SevenNet-0 (machine-learned potential) run on orthorhombic calcium iodide(001) (Pnnm), film 6.8 angstroms in thickness finished: surface energy per unit area = 0.25 J/m^2
PET-OMat-S (machine-learned potential) run on trigonal Ni2Co(0001) (P-3m1), film 6.0 angstroms in thickness finished: surface energy per unit area = 1.91 J/m^2
EAM (force field) run on cubic tungsten(110) (Im-3m), film 6.7 angstroms in thickness finished: surface energy per unit area = 2.31 J/m^2; vs experiment: W (Im-3m): mean surface energy 2.9 J/m² (crystal-vapor)
MS2 run on tetragonal LaSbTe(100) (P4/nmm), film 10.9 angstroms in thickness (remark: doubtful: it includes the strain energy of another functional's geometry) finished: surface energy per unit area = 0.93 J/m^2
PBE+D3(BJ) run on trigonal Cd2AsBr(11-20) (P3m1), film 4.4 angstroms in thickness (remark: doubtful: it includes the strain energy of another functional's geometry) finished: surface energy per unit area = 0.29 J/m^2
r2SCAN run on trigonal Sn3CGe2(11-20) (P3m1), film 8.1 angstroms in thickness finished: surface energy per unit area = 0.62 J/m^2
PET-OMat-S (machine-learned potential) run on Pt2Mo-type Ni2V(001), film 18.8 angstroms in thickness finished: surface energy per unit area = 2.52 J/m^2
PBEsol run on tetragonal CrW2HfN2(110) (P4mm), film 8.6 angstroms in thickness (remark: doubtful: it includes the strain energy of another functional's geometry) finished: surface energy per unit area = 2.15 J/m^2
WC run on cubic calcium hydride(110) (Fm-3m), film 17.1 angstroms in thickness (remark: doubtful: it includes the strain energy of another functional's geometry) finished: surface energy per unit area = 0.63 J/m^2
WC run on rock-salt titanium monocarbide(110), film 12.3 angstroms in thickness (remark: doubtful: it includes the strain energy of another functional's geometry) finished: surface energy per unit area = 3.97 J/m^2; vs experiment: TiC (Fm-3m): mean surface energy 1.19 J/m² (polycrystal)
PBEsol run on L12 TiCo3 (Pm-3m), (111) surface, 10.2 Å film finished: surface energy per unit area = 2.65 J/m^2
BLYP run on Cu2NiSn (Cmcm), (001) surface, 6.5 Å film (remark: doubtful: it includes the strain energy of another functional's geometry) finished: surface energy per unit area = 0.69 J/m^2